Calculated properties

Task: estimate the RPBE result for C at the Σ9 symmetric tilt grain boundary with [1-10] tilt axis and (221) habit plane in fcc Cu (1 solute atom per 0.77 nm²) (remark: only its sign in r2SCAN was checked against measurements).
Answer: Rice-Wang change in the work of separation per solute atom (negative if embrittling) (solute at its most stable site on either fracture surface) 0.15 eV

Task: estimate the RPBE result for Si substituting for Sc at the Σ5 (310)[001] symmetric tilt grain boundary in L1_2-Al3Sc (1 solute atom per 1.06 nm²) (remark: not checked against measurements).
Answer: Rice-Wang change in the work of separation per solute atom (negative if embrittling) (solute at its most stable site on either fracture surface) -0.89 eV

Task: estimate the RPBE result for Si substituting for Cu at the (101)[010] symmetric tilt grain boundary in θ-CuAl2 (one solute atom per 0.92 nm²) (remark: not checked against measurements; a lower structure of the clean boundary exists).
Answer: Rice-Wang change in the work of separation per solute atom (negative if embrittling) (solute at its most stable site on either fracture surface) -0.52 eV

Task: estimate the RPBE result for aluminum at the coincidence interface joining Cu(111) to bcc Ta(110) (solute coverage 1 atom per 0.78 nm², 14:10 coincidence cell, 10.2° rotation, Ta strained 3.1% and -2.7%) (remark: the same calculation in r2SCAN missed its lab check; an idealized interface, with no sites tried inside the Ta; the conductor would break within itself first).
Answer: Rice-Wang change in the work of separation per solute atom (negative if embrittling) (solute on the Cu fracture surface) 0.09 eV